As_{O} in B4 zinc oxide (charge 0, spin 1/2, about Cs symmetry, nucleus: Zn with 3 O at 1.95 to 1.97 Å and 1 As at 2.33 Å, 2.33 Å from the atom with the most spin, mean of 2 alike) was studied in DD-PBE0 on HSE06 geometries (remark: the isotropic part lacks core polarization), where its ⁶⁷Zn isotropic hyperfine interaction A_iso equals 13.4 MHz and its ⁶⁷Zn dipolar hyperfine coupling T (A∥ = a_iso + 2T) equals 4.72 MHz. the fluorine-on-oxygen substitutional defect in amorphous indium-gallium-zinc oxide (In:Ga:Zn molar ratio of 1:4:1) (charge -1, as a fluoride ion, with two electrons trapped near it, with F bonded to In at 2.12 Å, Zn at 2.27 Å) was studied in r²SCAN (remark: a learned potential made the glass), where its highest harmonic wavenumber of the defect with the host atoms frozen equals 354 cm⁻¹ and its net Bader charge of that fluorine atom equals -0.81 e. a peroxide O-O dimer (self-trapped holes, defect charge +2) in amorphous In-Ga-O (1:1 In:Ga) (on atoms within a few Å of an O site at the top of the valence band, originally bonded to Ga at 1.91 Å, In at 2.04 Å, In at 2.13 Å) was studied in HSE06 (remark: a learned potential made the glass; not checked against measurements, and a related check on crystals missed; a single hole may be bound too weakly; one site in one model), where its effective two-electron correlation energy (U_eff) equals -0.27 eV. The reaction Si2Cl6 → SiCl3* + SiCl3* on TiN(100) (clean surface) (1.16 nm² cell) was studied in rev-vdW-DF2//r2SCAN+rVV10 (remark: r2SCAN+rVV10 missed its lab check on barriers), where its TS energy relative to separated reactants equals -2.29 eV. an adlayer of dmap on Al-terminated θ-CuAl2(001) (1.83 nm² cell, dmap: 1-dimethylamino-2-propoxide) was studied in rev-vdW-DF2 (remark: the surface itself rearranges; at best metastable in rev-vdW-DF2; may be far too high, as forms that rebuild the surface were set aside), where its work function Φ at 5.5 nm⁻² equals 3.13 eV and its Δq_Bader per adsorbate (mean, negative for electron gain) at 5.5 nm⁻² equals -0.96 e. V_{Al}–C_{N} in wurtzite aluminum nitride (space group P63mc) (charge -2, atom: Al with 3 N at 1.88 to 1.95 Å and 1 C at 1.92 Å, 1.9 Å from the defect) was studied in r²SCAN, where its QTAIM atomic charge of Al in the ground state equals 2.37 e and its Al Bader charge variation ΔQ with respect to the perfect lattice equals -0.03 e. tetragonal (P42/nmc) HfO2 with Sr on 6.25% of the cation sites and compensating vacancies on 3.12% of the O sites (stress-free, one quasi-random Hf30Sr2O62 cell) was studied in r2SCAN+rVV10 (remark: not checked against measurements; the tetragonal cell is distorted, and is tetragonal only on average), where its mean electronic dielectric constant equals 4.63. Within r2SCAN-D4//ωB97X-D3(BJ), the gas-phase insertion reaction of GeH2 with GeH4 giving GeH3GeH3 (remark: the same calculation in ωB97M-V missed its lab check on activation energies; part of the path wasn't followed, so the barrier may be higher) is found to have an activation enthalpy ΔH‡ at 298 K relative to separated reactants (singlet pathway) of -58.2 kJ mol⁻¹. Within r2SCAN-D4//ωB97X-D3(BJ), the gas-phase ion-pair formation e⁻ + ZrCl3(OSiMe3) → ZrCl3⁻ + OSiMe3⁺ (rearranged) + e⁻ (remark: not checked against measurements; a ground state's spin is unsure) is found to have an Eth (thermochemical, 0 K) of 10.49 eV. CH2N adsorbed on IrAl(110) exposing both Al and Ir atoms was studied in rev-vdW-DF2 (remark: this method missed its lab check), where its reaction energy to form it from the gases CH4, NH3 and H2 equals 1.04 eV. H_{i}–v_{O} in monoclinic hafnia (space group P21/c) (charge -2, spin 1/2, on the O site with 4 Hf at a mean 2.20 Å, about C1 symmetry, nucleus: Hf with 6 O at 2.06 to 2.26 Å, 3.38 Å from the atom with the most spin) was studied in r2SCAN on HSE06 geometries, where its local spin population from Voronoi analysis equals 0.124 electrons. the gas-phase reaction Ta(NMe2)5 + H2S → Ta(NMe2)4(SH) + HNMe2 was studied in transition-state theory on PBE0-D3(BJ) (remark: not checked against measurements; the barrier from the reactants' complex may be much higher), where its log10 of the pseudo-first-order rate coefficient (s⁻¹) at 200 °C under 100 Pa of the co-reactant equals 0.6, its log10 of the pseudo-first-order rate coefficient (s⁻¹) at 300 °C under 100 Pa of the co-reactant equals 0.8 and its log10 of the pseudo-first-order rate coefficient (s⁻¹) at 400 °C under 100 Pa of the co-reactant equals 0.9. Ag_{C} in 3C-silicon carbide (charge +3, no free-carrier scattering, 1e20 defects/cm³) was studied in HSE06 (partly with r2SCAN force constants) + T-matrix and Boltzmann transport (remark: the same calculation in r2SCAN missed its lab check on dopants that give free carriers; the defect's scattering is probably a little low; from a small supercell, whose images affect the defect strongly), where its average inverse relaxation time for phonon-defect scattering at 2 THz equals 51 ns⁻¹, its average inverse relaxation time for phonon-defect scattering at 3 THz equals 6.0 ns⁻¹, its average inverse relaxation time for phonon-defect scattering at 4 THz equals 9.5 ns⁻¹, its average inverse relaxation time for phonon-defect scattering at 6 THz equals 35 ns⁻¹, its average inverse relaxation time for phonon-defect scattering at 8 THz equals 120 ns⁻¹ and its average inverse relaxation time for phonon-defect scattering at 12 THz equals 150 ns⁻¹. Within ωB97M-V without VV10//ωB97X-D3(BJ), gaseous Co(tBu-dad) (name: (1,4-di-tert-butyl-1,4-diazabutadiene)cobalt) (remark: a ground state's spin is unsure) is found to have a net dipole moment of 0.84 D. Within PBE0-D3(BJ), the gas-phase reaction P(OH)2 → P(OH) + OH (remark: not checked against measurements) is found to have a bond dissociation enthalpy at 298 K of 390.6 kJ mol⁻¹ and a reaction entropy change at 298 K, 1 bar of 134 J/(mol K). Within r2SCAN+rVV10, the reaction In* + 3 F* + HCOOH(g) → In vacancy + InF2(HCOO)(g) + HF(g) at a top In atom (originally bonded to 3 O and 3 F) on F-terminated bixbyite In2O3(111) (3.4 F nm⁻²) (1.78 nm² cell) (remark: this method missed its lab check on which materials etch) is found to have an energy of the overall reaction per atom removed of 6.01 eV.